Within r²SCAN, K4NiSe4Zn (No. 12) (remark: doubtful: the cell and its end members may not have kept one structure) is found to have a formation energy referenced to the Immm phases of K2NiSe2 and K2ZnSe2 of 2.008 meV atom⁻¹.